Relaxed structures from a DFT study of interstitial N near the interface of SiO2 on Si3N4

They can include metastable forms and reference structures, such as a clean host or a free molecule. Learned potentials proposed many of the starting structures, and made any amorphous part.

A periodic cell (H11N82O75Si97, net moment 1 μB), relaxed in r2SCAN:
265
Lattice="11.3 0 0 0 11.3 0 0.0291 0.0511 25.4063" pbc="T T T"
Si 9.618 2.88 0.099
O 6.266 10.129 0.152
N 1.708 6.436 0.299
Si 6.847 8.619 0.264
Si 3.186 9.742 0.298
N 10.663 7.898 0.427
O 10.307 10.652 0.381
O 11.144 3.192 0.65
O 8.722 6.137 0.572
N 4.145 8.391 0.846
N 1.627 9.274 0.819
Si 0.98 2.044 0.966
O 4.847 5.998 0.962
N 3.742 11.158 1.074
N 8.458 2.918 1.34
Si 5.922 4.844 1.28
Si 5.488 10.955 1.268
Si 3.343 3.761 1.37
N 6.21 1.112 1.532
Si 9.932 6.718 1.471
O 2.397 2.482 1.662
N 4.941 3.537 1.867
Si 1.455 6.138 1.931
N 6.614 7.969 1.871
N 11.108 5.577 2.01
Si 10.359 11.117 1.972
Si 7.806 1.441 2.086
N 0.341 1.039 2.184
N 2.59 4.938 2.333
Si 5.013 8.454 2.389
N 8.846 0.257 2.457
N 7.052 5.237 2.532
Si 1.269 9.207 2.524
Si 5.505 2.148 2.722
Si 8.01 3.809 2.748
N 5.184 10.092 2.8
N 10.99 9.772 2.852
Si 3.727 11.043 2.864
Si 7.37 6.904 2.975
N 9.105 7.133 3.015
N 1.472 7.554 3.042
H 10.274 9.104 3.106
N 7.057 2.518 3.385
Si 10.912 4.684 3.454
H 3.625 6.92 3.484
N 2.334 10.222 3.463
N 4.265 1.271 3.636
N 9.416 3.947 3.731
N 4.412 7.51 3.719
H 9.613 1.185 3.802
Si 0.555 1.762 3.81
N 0.783 3.491 3.784
Si 2.302 4.273 3.87
N 10.337 1.398 4.524
Si 9.663 6.779 4.621
N 2.415 5.711 4.732
N 11.154 6.046 4.675
Si 1.343 6.963 4.699
N 6.835 7.242 4.652
N 1.861 1.178 4.854
N 3.353 3.537 5.003
Si 1.827 10.748 5.047
Si 3.445 1.871 5.075
H 7.366 2.395 5.184
Si 5.216 7.18 5.194
Si 9.009 3.891 5.41
N 8.529 5.538 5.364
N 0.283 10.409 5.678
Si 10.24 0.329 5.788
N 9.236 7.801 5.939
N 7.982 2.679 5.966
Si 3.266 4.993 5.965
Si 7.776 6.86 6.045
N 4.829 5.661 6.061
N 1.824 7.735 6.202
N 3.031 10.174 6.197
H 10.897 4.886 6.283
N 8.884 10.697 6.308
H 5.519 10.699 6.397
N 10.173 4.245 6.609
N 5.043 8.289 6.559
N 4.115 1.551 6.666
Si 3.32 8.558 6.777
Si 4.242 11.152 6.939
Si 9.269 9.125 6.961
N 10.712 0.875 7.314
N 2.224 5.191 7.37
Si 0.341 10.661 7.373
Si 5.74 5.276 7.481
N 6.95 6.57 7.484
Si 7.406 2.494 7.562
N 6.012 3.553 7.674
Si 1.792 6.824 7.728
N 7.655 9.185 7.794
Si 7.938 10.924 7.766
N 6.747 0.881 7.927
Si 6.279 8.168 7.894
N 10.738 9.326 7.987
Si 4.612 2.551 8.072
N 1.604 0.231 8.158
N 0.524 3.189 8.265
Si 10.196 3.817 8.26
N 3.135 7.713 8.312
Si 0.495 1.511 8.416
N 8.875 2.741 8.518
Si 1.913 4.09 8.632
N 4.184 10.847 8.675
N 3.204 3.09 8.872
N 4.835 5.551 8.884
N 0.561 6.979 8.948
Si 5.616 0.377 9.237
N 8.835 11.208 9.206
Si 0.228 8.634 9.321
Si 2.575 10.98 9.437
Si 4.241 7.039 9.456
N 5.559 8.173 9.493
Si 9.369 1.498 9.62
N 10.17 4.911 9.569
N 5.046 1.867 9.697
H 5.198 4.997 9.652
N 1.686 9.56 9.884
N 11.063 1.306 9.988
H 9.306 4.932 10.092
N 1.662 4.833 10.175
Si 0.215 5.768 10.206
N 6.422 10.673 10.318
Si 3.531 2.312 10.415
N 2.39 1.003 10.68
Si 8.009 11.206 10.697
N 10.893 8.711 10.909
Si 5.824 9.163 10.872
N 8.41 1.605 11.024
N 3.811 6.514 11.047
H 8.774 7.092 11.049
Si 0.636 0.869 11.389
Si 2.89 5.032 11.362
Si 1.169 9.223 11.487
N 3.674 3.501 11.693
N 11.133 6.266 11.843
Si 9.956 7.571 11.779
O 7.009 8.747 11.939
N 4.43 9.198 11.945
N 8.68 10.754 12.233
Si 3.742 7.649 12.339
N 0.955 10.686 12.3
N 2.01 8.012 12.418
Si 9.071 1.159 12.522
N 10.766 1.581 12.617
O 2.19 5.406 12.793
O 5.651 4.763 12.877
Si 1.12 6.615 12.95
Si 7.422 9.933 13.019
N 6.077 11.062 13.067
Si 4.584 3.552 13.21
N 9.623 8.194 13.335
Si 4.592 10.257 13.359
H 10.185 9.019 13.522
O 5.47 2.26 13.552
O 3.252 11.155 13.581
O 8.07 1.597 13.747
N 4.667 7.049 13.749
Si 1.69 10.741 13.839
Si 6.039 5.973 13.887
O 7.484 6.773 13.887
Si 6.516 1.137 13.994
O 1.351 2.928 14.042
Si 0.145 1.866 14.136
O 0.816 6.876 14.533
Si 8.436 7.955 14.542
O 3.677 3.746 14.579
O 0.836 0.5 14.68
O 1.557 9.4 14.695
N 7.575 9.445 14.668
N 4.845 9.533 14.929
O 10.383 2.332 15.239
Si 2.321 3.224 15.324
O 6.239 5.146 15.28
Si 4.53 7.894 15.256
O 6.367 0.523 15.507
Si 1.543 7.996 15.478
Si 6.289 10.174 15.66
O 3.062 7.577 15.835
O 9.158 7.763 15.973
O 2.491 1.835 16.204
O 1.526 4.311 16.264
O 5.662 7.367 16.321
Si 6.379 5.938 16.683
Si 10.332 2.042 16.83
O 10.563 5.775 16.814
O 0.845 8.223 16.906
O 8.833 1.565 17.118
Si 9.356 6.764 17.231
O 0.159 0.988 17.284
Si 0.319 4.658 17.32
O 7.876 6.068 17.301
O 6.208 9.897 17.263
Si 1.766 0.887 17.368
O 2.008 10.558 17.482
O 10.677 3.387 17.63
O 5.529 5.077 17.708
Si 1.27 9.237 18.118
O 4.774 2.754 18.367
Si 8.045 1.744 18.511
O 7.36 3.211 18.574
Si 5.91 10.715 18.641
O 6.914 0.649 18.665
O 2.368 1.556 18.719
Si 5.888 3.88 18.718
O 0.974 5.11 18.709
O 9.73 7.458 18.661
O 4.454 0.107 18.754
O 11.149 9.663 18.78
Si 3.933 1.599 19.132
O 2.187 8.394 19.186
Si 10.043 8.777 19.579
O 9.128 1.414 19.653
O 8.615 9.488 19.822
O 6.107 9.804 19.974
O 5.858 4.625 20.145
O 3.932 6.525 20.172
Si 1.013 4.894 20.309
Si 2.605 7.436 20.451
O 2.13 3.772 20.634
O 4.105 2.026 20.68
O 10.894 4.331 20.885
O 1.429 6.374 20.858
Si 7.439 9.788 20.913
Si 4.944 5.596 21.061
O 10.671 8.652 21.084
Si 9.063 0.925 21.194
Si 3.351 3.185 21.523
O 7.748 11.293 21.501
O 10.324 11.28 21.522
O 2.958 8.389 21.723
O 9.142 2.363 21.951
O 4.179 4.501 21.984
O 5.838 6.568 21.957
Si 10.372 3.413 22.131
O 7.337 8.683 22.102
Si 10.912 9.905 22.127
O 1.193 10.219 22.315
O 0.279 2.483 22.66
O 2.897 2.414 22.849
Si 6.818 7.369 22.945
Si 2.233 9.152 22.944
O 10.018 4.519 23.274
O 8.012 6.354 23.398
O 10.201 9.507 23.516
Si 1.541 2.82 23.599
O 1.534 4.51 23.661
O 1.272 8.113 23.75
O 3.667 6.5 24.042
O 3.245 9.786 24.05
N 9.134 4.084 24.328
N 6.069 7.74 24.45
Si 2.512 5.448 24.571
Si 8.117 5.389 24.703
O 1.465 1.78 24.847
H 9.679 1.596 24.893
Si 9.902 9.319 25.092
O 3.332 4.211 25.234
O 6.718 4.764 25.246
Si 4.642 7.164 25.193
O 8.382 8.873 25.227
Si 1.02 7.981 25.339

A periodic cell (H11N82O75Si97, charge -2, net moment 1 μB), relaxed in r2SCAN:
265
Lattice="11.3 0 0 0 11.3 0 0.0291 0.0511 25.4063" pbc="T T T"
Si 9.577 2.708 0.132
Si 6.85 8.581 0.232
O 6.332 10.119 0.16
N 1.764 6.459 0.319
Si 3.211 9.732 0.295
O 8.988 5.868 0.369
N 10.697 7.874 0.436
O 10.275 10.586 0.452
O 11.1 3.148 0.643
O 4.929 5.939 0.848
N 4.159 8.367 0.831
N 1.651 9.281 0.83
Si 0.986 2.052 0.988
Si 6.066 4.805 1.099
N 3.79 11.143 1.067
Si 3.408 3.768 1.338
Si 5.537 10.925 1.28
N 8.474 2.846 1.407
Si 9.983 6.604 1.392
N 6.263 1.068 1.575
O 2.414 2.517 1.659
N 5.024 3.508 1.748
N 6.615 7.927 1.828
Si 1.517 6.13 1.945
N 11.196 5.535 2.013
Si 10.377 11.088 2.028
N 0.372 1.02 2.203
Si 7.835 1.406 2.178
N 2.688 4.95 2.335
N 7.109 5.215 2.437
Si 5.031 8.424 2.372
Si 1.304 9.196 2.537
N 8.876 0.222 2.558
Si 5.537 2.158 2.696
Si 8.046 3.797 2.769
N 5.207 10.061 2.798
Si 7.384 6.865 2.938
N 9.128 7.078 2.908
N 11.029 9.744 2.894
Si 3.763 11.034 2.857
N 1.511 7.546 3.054
H 10.321 9.04 3.069
N 7.056 2.523 3.428
Si 10.954 4.647 3.452
H 3.582 6.946 3.473
N 2.368 10.223 3.467
N 4.288 1.275 3.616
N 9.477 3.895 3.732
N 4.391 7.504 3.697
H 9.659 1.189 3.83
Si 0.598 1.755 3.822
N 0.848 3.472 3.772
Si 2.357 4.261 3.853
N 10.395 1.387 4.544
Si 9.637 6.715 4.546
N 6.812 7.332 4.585
N 2.411 5.688 4.742
N 11.157 6.032 4.656
Si 1.336 6.939 4.701
N 1.903 1.169 4.872
N 3.406 3.531 4.999
Si 3.487 1.865 5.068
Si 1.859 10.742 5.051
H 7.4 2.455 5.176
N 8.462 5.542 5.194
Si 5.23 7.202 5.152
Si 9.037 3.976 5.429
N 0.318 10.399 5.688
Si 10.275 0.323 5.796
Si 7.772 6.832 5.938
N 9.237 7.795 5.856
N 8.026 2.713 5.964
Si 3.293 4.987 5.959
N 4.848 5.669 6.042
N 1.842 7.712 6.21
N 3.055 10.158 6.206
H 10.907 4.899 6.319
N 8.915 10.691 6.3
H 5.543 10.69 6.405
N 10.221 4.212 6.615
N 5.052 8.282 6.556
N 4.143 1.541 6.674
Si 3.338 8.539 6.777
Si 9.277 9.089 6.899
Si 4.264 11.139 6.941
N 10.736 0.847 7.337
N 2.262 5.173 7.382
Si 5.776 5.274 7.443
N 6.984 6.561 7.424
Si 0.36 10.633 7.379
Si 7.453 2.493 7.541
N 6.044 3.546 7.672
Si 1.816 6.803 7.73
N 7.679 9.171 7.771
Si 7.973 10.902 7.755
N 6.785 0.87 7.926
Si 6.31 8.145 7.853
N 10.75 9.291 7.973
Si 4.656 2.545 8.074
N 1.631 0.199 8.164
Si 10.254 3.779 8.221
N 0.588 3.145 8.309
N 3.152 7.702 8.322
Si 0.531 1.483 8.427
N 8.914 2.718 8.516
Si 1.951 4.066 8.637
N 4.213 10.837 8.684
N 3.26 3.092 8.892
N 4.882 5.548 8.864
N 0.584 6.958 8.958
Si 5.653 0.368 9.228
N 8.862 11.177 9.207
Si 0.235 8.61 9.31
Si 4.277 7.026 9.44
Si 2.602 10.959 9.438
N 5.597 8.156 9.477
Si 9.396 1.473 9.602
N 10.219 4.854 9.571
H 5.252 4.988 9.624
N 5.086 1.853 9.71
N 1.698 9.544 9.889
N 11.081 1.262 9.993
H 9.336 4.898 10.056
N 1.698 4.827 10.18
Si 0.237 5.738 10.201
N 6.448 10.659 10.319
Si 3.566 2.296 10.418
N 2.417 0.988 10.686
Si 8.036 11.189 10.689
N 10.9 8.692 10.908
Si 5.849 9.146 10.85
N 8.432 1.587 11.01
N 3.849 6.502 11.044
H 8.787 7.061 11.059
Si 0.652 0.857 11.385
Si 2.919 5.023 11.358
Si 1.172 9.212 11.48
N 3.68 3.483 11.715
N 11.153 6.249 11.846
Si 9.971 7.548 11.78
O 7.02 8.741 11.945
N 4.451 9.186 11.933
N 8.691 10.75 12.243
Si 3.756 7.642 12.327
N 0.952 10.674 12.299
N 2.026 8.008 12.417
Si 9.08 1.159 12.512
N 10.778 1.582 12.617
O 2.223 5.408 12.793
O 5.633 4.751 12.924
Si 1.14 6.607 12.943
Si 7.423 9.937 13.015
N 6.078 11.067 13.057
Si 4.553 3.546 13.246
N 9.622 8.171 13.34
Si 4.599 10.251 13.339
H 10.186 8.995 13.526
O 5.44 2.256 13.599
O 3.258 11.145 13.562
O 8.057 1.612 13.72
N 4.66 7.052 13.761
Si 1.695 10.745 13.826
Si 6.025 5.971 13.916
O 7.472 6.765 13.903
Si 6.513 1.14 13.987
Si 0.129 1.881 14.143
O 1.27 3.017 14.123
O 0.825 6.873 14.525
Si 8.425 7.955 14.544
O 3.636 3.751 14.614
O 0.879 0.535 14.662
O 1.538 9.411 14.69
N 7.565 9.447 14.667
N 4.841 9.541 14.921
O 10.313 2.267 15.222
O 6.223 5.161 15.318
Si 4.516 7.908 15.259
Si 2.273 3.272 15.388
O 6.375 0.525 15.5
Si 1.527 8.006 15.473
Si 6.279 10.182 15.665
O 3.047 7.602 15.843
O 9.128 7.784 15.986
O 2.442 1.864 16.232
O 5.638 7.387 16.337
O 1.517 4.354 16.375
Si 6.352 5.959 16.719
Si 10.266 2.034 16.82
O 10.511 5.794 16.814
O 0.804 8.238 16.886
O 8.759 1.6 17.124
O 0.098 0.983 17.271
O 7.844 6.106 17.337
Si 9.326 6.797 17.258
O 6.162 9.931 17.271
Si 1.706 0.896 17.376
Si 0.249 4.684 17.385
O 1.962 10.569 17.477
O 10.616 3.389 17.588
O 5.495 5.103 17.739
Si 1.208 9.25 18.111
O 4.712 2.777 18.373
Si 8.002 1.778 18.54
O 7.304 3.244 18.619
Si 5.857 10.761 18.649
O 6.842 0.706 18.652
O 2.292 1.567 18.729
O 9.699 7.506 18.677
O 11.085 9.708 18.739
O 4.393 0.143 18.762
Si 5.824 3.898 18.757
O 0.736 5.151 18.823
Si 3.857 1.632 19.145
O 2.084 8.392 19.188
O 9.098 1.4 19.642
Si 9.991 8.847 19.585
O 8.556 9.544 19.795
O 6.062 9.869 19.985
O 5.742 4.634 20.18
O 3.777 6.497 20.162
Si 0.776 4.925 20.445
Si 2.475 7.434 20.474
O 1.967 3.83 20.62
O 3.981 2.086 20.684
O 1.281 6.422 20.919
Si 7.404 9.85 20.921
O 10.722 4.372 21.094
Si 4.805 5.61 21.078
O 10.623 8.782 21.085
Si 9.025 1.059 21.236
O 7.73 0.049 21.504
Si 3.162 3.223 21.513
O 10.286 0.111 21.618
O 2.881 8.424 21.701
O 8.995 2.527 21.872
O 5.682 6.648 21.908
O 4.034 4.51 21.995
O 7.285 8.703 22.062
Si 10.869 10.009 22.168
O 1.162 10.273 22.35
Si 10.03 3.687 22.548
O 2.627 2.405 22.768
Si 6.743 7.369 22.892
O 11.252 2.68 22.998
Si 2.199 9.184 22.952
O 9.98 5.18 23.317
O 7.878 6.305 23.253
O 10.183 9.547 23.547
Si 1.38 2.885 23.665
O 1.501 4.57 23.684
O 1.261 8.136 23.763
O 3.656 6.517 24.008
O 3.241 9.797 24.043
N 8.988 3.59 24.176
Si 8.413 5.221 24.391
N 6.034 7.791 24.391
Si 2.52 5.467 24.569
O 1.488 1.791 24.876
H 9.671 1.354 25.13
O 6.889 4.783 25.104
Si 9.903 9.27 25.12
O 3.33 4.211 25.202
Si 4.658 7.151 25.156
O 8.401 8.75 25.214
Si 1.042 7.984 25.356

A periodic cell (H11N82O75Si97, charge -2, net moment 1 μB), relaxed in r2SCAN:
265
Lattice="11.3 0 0 0 11.3 0 0.0291 0.0511 25.4063" pbc="T T T"
Si 9.567 2.887 0.179
O 6.287 10.127 0.167
N 1.746 6.48 0.346
Si 6.833 8.6 0.274
Si 3.188 9.754 0.312
O 10.281 10.624 0.399
N 10.677 7.879 0.455
O 8.847 5.964 0.581
O 11.052 3.252 0.814
N 4.152 8.398 0.841
N 1.63 9.294 0.844
Si 0.912 2.1 0.949
O 4.858 5.98 0.918
N 3.757 11.166 1.079
Si 5.955 4.84 1.246
Si 3.344 3.77 1.308
Si 5.505 10.951 1.283
N 8.401 2.939 1.403
Si 9.96 6.682 1.497
N 6.219 1.106 1.56
O 2.383 2.49 1.552
N 4.946 3.527 1.803
N 6.599 7.954 1.873
Si 1.487 6.148 1.965
Si 10.358 11.12 1.983
Si 7.798 1.458 2.14
N 11.158 5.585 2.055
N 0.357 1.032 2.167
N 2.626 4.93 2.328
Si 5.01 8.452 2.395
N 8.852 0.275 2.479
N 7.035 5.248 2.538
Si 1.27 9.214 2.547
Si 5.494 2.165 2.715
Si 7.997 3.829 2.816
N 5.183 10.092 2.808
N 10.991 9.777 2.87
Si 3.73 11.05 2.864
Si 7.362 6.909 3.003
N 9.107 7.13 2.996
N 1.485 7.566 3.076
H 10.28 9.104 3.127
N 7.019 2.532 3.434
Si 10.93 4.65 3.468
H 3.563 6.979 3.508
N 2.342 10.231 3.475
N 4.25 1.285 3.623
N 4.381 7.528 3.723
H 9.631 1.181 3.817
Si 0.575 1.747 3.802
N 0.824 3.467 3.771
N 9.446 3.906 3.752
Si 2.33 4.264 3.861
N 10.376 1.361 4.524
Si 9.629 6.716 4.613
N 6.801 7.365 4.64
N 2.405 5.699 4.736
N 11.146 6.025 4.689
Si 1.32 6.945 4.72
N 1.873 1.172 4.872
N 3.379 3.536 5.008
Si 3.455 1.87 5.078
Si 1.841 10.744 5.061
H 7.391 2.444 5.198
N 8.441 5.544 5.236
Si 5.213 7.221 5.185
Si 9.021 3.978 5.456
N 0.302 10.392 5.695
Si 10.263 0.32 5.8
N 9.235 7.781 5.921
N 8.023 2.701 5.977
Si 3.276 4.995 5.963
Si 7.758 6.838 5.985
N 4.832 5.677 6.053
N 1.827 7.714 6.226
N 3.04 10.159 6.209
H 10.91 4.877 6.336
N 8.907 10.684 6.311
H 5.536 10.693 6.386
N 10.215 4.198 6.63
N 5.034 8.294 6.583
N 4.132 1.537 6.667
Si 3.319 8.544 6.799
Si 9.27 9.092 6.939
Si 4.259 11.136 6.935
N 10.731 0.851 7.337
N 2.239 5.173 7.38
Si 0.349 10.634 7.386
Si 5.757 5.274 7.458
N 6.961 6.564 7.458
Si 7.445 2.491 7.556
N 6.035 3.547 7.67
Si 1.8 6.8 7.743
N 7.664 9.176 7.792
Si 7.961 10.907 7.762
N 6.772 0.869 7.924
Si 6.293 8.152 7.878
N 10.744 9.299 7.995
Si 4.649 2.539 8.064
N 1.622 0.198 8.169
Si 10.245 3.774 8.241
N 0.577 3.141 8.325
N 3.137 7.695 8.335
Si 0.521 1.479 8.441
N 8.902 2.716 8.536
Si 1.943 4.063 8.638
N 4.207 10.831 8.675
N 3.249 3.083 8.873
N 4.857 5.539 8.873
N 0.571 6.958 8.969
Si 5.645 0.36 9.228
N 8.85 11.184 9.212
Si 0.239 8.613 9.327
Si 2.599 10.959 9.44
Si 4.264 7.021 9.453
N 5.579 8.155 9.49
Si 9.388 1.473 9.626
N 10.217 4.847 9.588
H 5.224 4.978 9.634
N 5.08 1.848 9.696
N 1.704 9.542 9.894
N 11.076 1.254 10.011
H 9.328 4.921 10.06
N 1.701 4.826 10.181
Si 0.237 5.733 10.214
N 6.439 10.654 10.322
Si 3.564 2.296 10.401
N 2.418 0.99 10.682
Si 8.027 11.181 10.696
N 10.915 8.693 10.924
Si 5.844 9.142 10.864
N 8.429 1.576 11.036
N 3.853 6.495 11.053
H 8.805 7.062 11.053
Si 0.66 0.848 11.403
Si 2.924 5.02 11.36
Si 1.193 9.204 11.492
N 3.72 3.493 11.673
Si 9.983 7.545 11.787
N 11.161 6.243 11.857
O 7.024 8.717 11.939
N 4.452 9.182 11.944
N 8.702 10.719 12.232
Si 3.771 7.631 12.34
N 0.99 10.667 12.312
N 2.04 7.989 12.414
Si 9.098 1.121 12.524
N 10.781 1.543 12.646
O 2.225 5.389 12.797
O 5.707 4.751 12.879
Si 1.152 6.597 12.953
Si 7.446 9.899 13.017
N 6.107 11.034 13.062
Si 4.641 3.53 13.168
N 9.633 8.172 13.339
Si 4.615 10.243 13.35
O 5.532 2.24 13.492
H 10.196 8.996 13.525
O 3.288 11.161 13.578
O 8.111 1.561 13.758
N 4.695 7.032 13.754
Si 1.729 10.733 13.844
Si 6.059 5.951 13.91
O 7.506 6.744 13.913
Si 6.552 1.114 13.975
O 1.363 2.888 14.005
Si 0.151 1.838 14.17
O 3.73 3.697 14.523
O 0.845 6.881 14.532
Si 8.456 7.934 14.558
O 0.864 0.472 14.698
O 1.628 9.383 14.686
N 7.591 9.426 14.672
N 4.862 9.521 14.92
O 10.411 2.302 15.302
Si 2.352 3.238 15.26
O 6.226 5.13 15.312
Si 4.562 7.882 15.26
O 6.387 0.521 15.492
Si 1.586 7.988 15.483
Si 6.3 10.172 15.653
O 3.099 7.555 15.842
O 9.186 7.745 15.976
O 1.63 4.434 16.085
O 2.475 1.879 16.193
O 5.704 7.369 16.32
Si 6.403 5.932 16.711
O 10.577 5.725 16.754
Si 10.45 2.099 16.92
O 0.885 8.236 16.903
Si 0.502 4.768 17.236
Si 9.402 6.725 17.227
O 0.171 0.914 17.292
Si 1.781 0.883 17.339
O 7.912 6.045 17.288
O 6.185 9.928 17.25
O 8.968 1.749 17.377
O 2.063 10.563 17.418
O 11.064 3.392 17.622
O 5.55 5.123 17.773
Si 1.332 9.259 18.106
O 4.737 2.774 18.361
O 1.306 5.404 18.46
O 9.801 7.462 18.613
O 7.029 0.608 18.667
O 2.363 1.528 18.698
Si 8.069 1.819 18.712
O 7.294 3.231 18.666
Si 5.951 10.734 18.651
O 4.521 0.167 18.845
Si 5.832 3.897 18.777
O 11.218 9.644 18.808
O 2.337 8.506 19.145
Si 3.903 1.636 19.159
Si 10.088 8.745 19.578
O 8.634 9.421 19.789
O 6.112 9.703 19.895
O 8.976 1.563 20.006
O 10.67 4.902 20.103
Si 0.919 5.159 20.059
O 5.707 4.557 20.226
O 4.035 6.652 20.225
Si 2.69 7.553 20.437
O 1.899 3.91 20.477
O 3.928 2.143 20.686
O 1.488 6.534 20.769
Si 7.42 9.627 20.861
Si 4.854 5.574 21.139
O 10.674 8.643 21.098
Si 8.879 0.826 21.45
Si 3.038 3.293 21.423
O 9.146 4.473 21.58
O 7.629 11.081 21.55
O 10.219 11.236 21.607
O 2.984 8.508 21.726
O 3.9 4.561 21.972
O 7.313 8.486 22.002
O 5.823 6.359 22.126
Si 10.869 9.877 22.166
O 1.141 10.238 22.36
O 8.72 1.972 22.55
O 2.424 2.503 22.666
O 11.105 2.884 22.719
Si 9.555 3.4 22.681
Si 6.837 7.258 22.978
Si 2.22 9.197 22.964
Si 1.173 3.011 23.533
O 8.086 6.35 23.466
O 10.174 9.433 23.549
O 1.368 4.668 23.721
O 1.293 8.13 23.777
O 3.637 6.545 24.03
O 3.229 9.838 24.069
N 9.204 3.978 24.276
N 6.068 7.742 24.441
Si 2.476 5.501 24.569
Si 8.226 5.287 24.683
O 1.215 1.93 24.766
H 9.671 1.568 25.067
Si 9.892 9.278 25.129
O 3.301 4.241 25.175
O 6.767 4.767 25.222
Si 4.639 7.168 25.18
O 8.384 8.804 25.281
Si 1.029 7.999 25.369
